Calculated properties

HfZrO4 in Pc, Mg on Hf's site next to W on Hf's site, polar orthorhombic phase, Hf and Zr in alternate (001) planes, charge +1, spin 1/2, about C1 symmetry, nucleus: Mg with 6 O at 2.03 to 2.38 Å, part of the defect, 2.1 Å from the atom with the most spin
functional: DD-PBE0 on HSE06 geometries
CQ(²⁵Mg): 4.35 MHz
net unpaired spin inside the atomic Voronoi polyhedron: -0.004 electrons

MgO (magnesium oxide), oxygen vacancy neighboring substitutional gallium on the magnesium site, charge 0, spin 1/2, about C4v symmetry, nucleus: Mg with 5 O at 2.06 to 2.11 Å, 4.03 Å from the atom with the most spin
functional: PBEsol on HSE06 geometries
CQ(²⁵Mg): 0.57 MHz
net unpaired spin inside the atomic Voronoi polyhedron: 0.163 electrons

cubic indium oxide, substitutional tin on the indium site neighboring substitutional magnesium on the indium site, charge +1, spin 1/2, on the In site with 6 O at a mean 2.18 Å and the In site with 6 O at a mean 2.19 Å, about C1 symmetry, nucleus: Mg with 6 O at 2.09 to 2.24 Å, part of the defect, 2.09 Å from the atom with the most spin
functional: HSE
CQ(²⁵Mg): 5.31 MHz
asymmetry parameter η: 0.72
net unpaired spin inside the atomic Voronoi polyhedron: -0.008 electrons
s-orbital spin population in the atom's PAW sphere: -0.002 electrons
spin-up minus spin-down p occupation in the atom's PAW sphere: -0.002 electrons
integrated d spin density inside the atomic PAW sphere: -0.001 electrons

β-Ga2O3 in C2/m, Mg on Ga's site next to S on O's site, charge 0, spin 1/2, on the O site with 3 Ga at a mean 1.91 Å and the Ga site with 6 O at a mean 2.00 Å, about C1 symmetry, nucleus: Mg with 5 O at 1.97 to 2.14 Å and 1 S at 2.55 Å, part of the defect, 2.55 Å from the atom with the most spin
functional: r2SCAN on HSE06 geometries
remark: this charge is never the stable one
CQ(²⁵Mg): 6.69 MHz
net unpaired spin inside the atomic Voronoi polyhedron: 0.034 electrons

4H-silicon carbide in #186, substitutional magnesium on the silicon site neighboring a carbon-on-silicon antisite, 4H polytype, charge -1, spin 1/2, on the quasi-cubic site of Si and the quasi-cubic site of Si, about C1 symmetry, nucleus: Mg with 4 C at 2.07 to 2.26 Å, part of the defect, 2.26 Å from the atom with the most spin
functional: DD-PBE0 on HSE06 geometries
CQ(²⁵Mg): 17.3 MHz
net unpaired spin inside the atomic Voronoi polyhedron: 0.055 electrons

GaP (gallium phosphide), substitutional magnesium on the gallium site neighboring substitutional magnesium on the gallium site, charge -1, spin 1/2, about C2v symmetry, nucleus: Mg with 4 P at 2.45 to 2.49 Å, part of the defect, 2.49 Å from the atom with the most spin, mean of 2 alike
functional: r2SCAN on HSE06 geometries
remark: probably depends on the cell's size
CQ(²⁵Mg): 5.17 MHz
net unpaired spin inside the atomic Voronoi polyhedron: 0.025 electrons

AlN (aluminum nitride), substitutional magnesium on the aluminum site neighboring substitutional carbon on the nitrogen site, charge -1, spin 1/2, about C3v symmetry, nucleus: Mg with 3 N at 2.01 to 2.02 Å and 1 C at 2.16 Å, part of the defect, 2.16 Å from the atom with the most spin
functional: DD-PBE0 on HSE06 geometries
CQ(²⁵Mg): 14.0 MHz
net unpaired spin inside the atomic Voronoi polyhedron: 0.082 electrons

polar orthorhombic hafnium oxide in #29, substitutional silicon on the hafnium site neighboring substitutional magnesium on the hafnium site, charge -3, spin 1/2, about C1 symmetry, nucleus: Mg with 6 O at 2.11 to 2.27 Å, part of the defect, 3.19 Å from the atom with the most spin
functional: PBEsol on HSE06 geometries
remark: the electron may be partly the host's own; the sign means little, as η is near 1
CQ(²⁵Mg): 4.16 MHz